Calculated properties

HfZr3N4 [Pm-3m] was studied in r2SCAN+D3(BJ), where its formation energy equals -2.00 eV/atom.
Within PET-OMAD-S+D3(BJ) (machine-learned potential), CsNaLiAs [R3m] is found to have a formation energy of -0.46 eV/atom.
orthorhombic InLiSi2O6 [C222] was studied in DFT-PBEsol, where its formation energy equals -2.43 eV/atom.
monoclinic Bi3Pb2Zn2As [C2] was studied in DFT (LDA), where its formation energy equals 0.10 eV/atom.
rhombohedral SnAuAg [R-3m] was studied in DFT-HSE06 (remark: doubtful: it includes the strain energy of another functional's geometry), where its formation energy equals -0.03 eV/atom.
cubic InAg4Y [F-43m] was studied in SCAN+rVV10, where its formation energy equals -0.29 eV/atom.
Within PET-MAD-S 1.6 (machine-learned potential), tetragonal AgTiMg4 [P4/mmm] is found to have a formation energy of 0.01 eV/atom.
Within DFT-r2SCAN, monoclinic CdNa2SiS3Te [Cm] is found to have a formation energy of -0.94 eV/atom.